Formula	Symmetry	Case	Theory	Remark	Surface energy σ [J m⁻²]
Ti3MoFe8	R3m	(10-14) surface	r²SCAN	-	2.69
(111) Cs2AgRhCl6 surface	No. 225	-	r²SCAN	may be polar	0.36
(111) Cs4PH2I3 surface	No. 42	-	r²SCAN	-	0.13
(111) LiVCoGe surface	No. 216	-	r²SCAN	-	1.13
Cs2Se2O7	C2/c	(010) surface	r²SCAN	-	0.16
(100) Mn2MoF7 surface	No. 5	-	r2SCAN+U	-	0.48
(001) MnCu surface	No. 123	-	r²SCAN	-	2.08
LiSi2B	P42/nmc	(101) surface	r²SCAN	-	1.42
(201) CuAu-type NiPt surface	-	-	r²SCAN	-	2.01
PrH3	C2/m	(100) surface	r²SCAN	-	0.86
HgCdGeSiP4	I-4	(114) surface	r2SCAN+rVV10	-	0.91
(331) fluorite-type PbO2 surface	-	-	r2SCAN+rVV10	-	0.93